Within MPB, on r²SCAN+rVV10 with the gap of HSE06, S3SbSc (Pnma, #62) is found to have a min. pitch of two adjacent waveguides operating at 1550 nm of 1256 nm.